DFT results

crystal	system	theory	remark	binding energy Eb of the oxygen 1s level with respect to the vacuum level of the surface without adsorbates (calibrated to one measured line) [eV]	oxygen 1s core-electron binding energy shift (ΔCEBE) from the same level in the substrate [eV]	initial-state contribution to the O 1s core-level shift relative to the substrate peak [eV]	O 1s final-state shift vs. the substrate line [eV]
a-SiO2 with OH coverage of 4.1 nm⁻²	surface O atom (bonded to Si, and to Hf of the adsorbate; 0.5 Å below the adsorbate-free surface's top heavy atom; one of 2 alike) beside the adsorbed product of the step O-H* + O-HfI3* → (O)2HfI2* + HI (earlier: HfI4 binds at O-H and loses I as HI), coverage 0.69 per nm²	r²SCAN ΔSCF on r²SCAN+rVV10 geometries	its lab check passed, but had no case like this; one small patch, and a learned potential made the glass; the surface is metastable, as it has a lower form; the product may have lower forms	537.46	-0.75	-0.09	-0.66